First-principles data

Task: estimate the WC result for GaScP2 (P4/mmm, no. 123).
Answer: calculated VBM–CBM gap 0.00 eV

Task: estimate the PBE result for a (11-20)-oriented ordered In0.4Ga0.2Al0.4Sb surface (R3m, no. 160) (film thickness 6.8 Å).
Answer: CBM depth below vacuum 4.53 eV

Task: estimate the PBE result for a neutral As antisite on the In site (next to 1 As and 3 Sb) in CuPt-ordered InAs0.5Sb0.5 (R3m, no. 160) (28-site supercell, all Δμ = 0 relative to the elemental phases) (remark: doubtful: it includes the strain energy of another functional's geometry).
Answer: formation energy 1.05 eV

Q: What does PBE give for the neutral S vacancy (site 1 of 5) in a sheet of ordered Sc2Se0.5S2.5 (30-site supercell) (remark: doubtful)?
A: The ionisation energy is 5.22 eV.